Computed values

Zr at the bcc Mo Σ19 (116)[1-10] symmetric tilt boundary, one solute atom per 0.61 nm² | PBEsol (remark: the same calculation in r2SCAN missed its lab check) | segregation energy at the preferred site with respect to the substitutional position in bulk Mo (negative = exothermic): -1.41 eV